First-principles data

AM05 predicts that the (001) surface of MgYGe (I4/mmm) (15.1 Å film) has a vacuum work function of 2.46 eV. PBEsol gives tetragonal Ba2Au3Sn4Ge (P-4m2) a mean density of states in a window of roughly ±0.4 eV centred on EF of 0.366 states/eV per atom. HSE06 predicts that the (100) surface of Cd5S2Te3 (Imm2) (4.4 Å film) has an E_vac − E_CBM of 3.27 eV. r2SCAN predicts that tetragonal Ag2Cu3 (P4/mmm) has a calculated band-gap energy of 0.00 eV. SCAN+rVV10 gives a (010)-oriented orthorhombic CaIrGaSn surface (Cmc2_1) (10.5 Å slab) a vacuum work function of 3.00 eV. HSE12 gives orthorhombic Co6CuAg (Pmm2) a mean density of states in a window of roughly ±0.4 eV centred on EF of 0.265 states/eV per atom, a near-EF spin polarization of -12.78 % and a largest on-site spin moment of 2.390 Bohr magnetons. r2SCAN gives a (10-10)-oriented hexagonal Zr3Co2PdAl3 surface (P-62m) (18.0 Å slab) a vacuum work function of 3.81 eV. r2SCAN+D3(BJ)-ATM predicts that O(i)^{0} in trigonal Hg3SeTe2 (P3m1) (36-site supercell, all Δμ = 0 relative to the elemental phases) (remark: doubtful: it includes the strain energy of another functional's geometry) has a ΔEf of -0.06 eV. PBEsol gives Sb(Ge) (site 1 of 3) in orthorhombic La2Pt3HfGe4 (C222) (on 1 of 12 sublattice sites) a substitutional energy of 0.64 eV. r2SCAN gives Ni(Au)^{0} (14-fold site) in tetragonal BaNi4Au8 (I4/mmm) (26-atom host supercell) a mean density of states in a window of roughly ±0.4 eV centred on EF of 0.914 states/eV per atom. LDA predicts that a (100)-oriented slab of strontium trisulfide (thickness t ≈ 13 Å) has a calculated direct band gap of 1.227 eV. HSE06 gives monoclinic In2Cu2Sn (C2/c) (remark: doubtful: it includes the strain energy of another functional's geometry) a ΔHf of 0.03 eV/atom. PBEsol+DMFT gives Rh(Be) in cubic beryllium telluride (F-43m) (on 1 of 27 sublattice sites) a highest long-lived on-site d-electron moment in the paramagnetic (PM) phase of 1.794 Bohr magnetons and a maximum short-time (τ = 0) d-shell moment of 1.979 Bohr magnetons. HISS predicts that a (10-10)-oriented trigonal lithium hexafluorozirconate surface (12.9 Å slab) has a calculated band-gap energy of 10.23 eV. PET-OMAD-S (machine-learned potential) gives Nb substituting for V in VIr6Rh (P4/mmm) (1 in 4) a substitutional energy of -0.15 eV. PBEsol predicts that a (100)-oriented slab of In8Se (around 11 angstroms thick, outermost indium swapped out for gallium) has a vacuum work function of 4.04 eV. sX-LDA predicts that a (001)-oriented monoclinic Sr2SiF8 surface (C2/m) (4.4 Å slab) has an E_vac − E_CBM of 1.55 eV. PET-OMat-S (machine-learned potential) predicts that triclinic Mn2TiSe4 (P-1) has an atomic volume of 20.0 Å3/atom. HSE06 predicts that a (110)-oriented orthorhombic La2Rh2Au surface (Cmmm) (7.6 Å slab) has a vacuum work function of 2.57 eV. r2SCAN predicts that a (110)-oriented tetragonal HfZrAg surface (P4/mmm) (6.8 Å slab) has an E_surf of 1.96 J/m^2. r2SCAN gives V(Ni)^{0} (next to 4 Cr and 8 Ni) in tetragonal CrMnNi6 (P4/mmm) (32-atom host supercell) a mean density of states in a window of roughly ±0.4 eV centred on EF of 0.918 states/eV per atom, a near-EF spin polarization of 10.46 %, a total spin moment ms of the cell of 34.49 Bohr magnetons and a largest on-site spin moment of 3.664 Bohr magnetons. r2SCAN+SOC gives a (10-10)-oriented hexagonal HfPdAs surface (P-62m) (11.5 Å slab) (remark: doubtful: it includes the strain energy of another functional's geometry) an E_surf of 1.55 J/m^2. HSE06 gives H(i)^{0} in monoclinic Sr2Pd6BSi (C2/m) (30-site supercell, all Δμ = 0 relative to the elemental phases) (remark: doubtful: it includes the strain energy of another functional's geometry) a ΔEf of 0.14 eV. PBEsol predicts that a (100)-oriented tetragonal Ba8La surface (I4/mmm) (19.0 Å slab) has an E_surf of 0.44 J/m^2.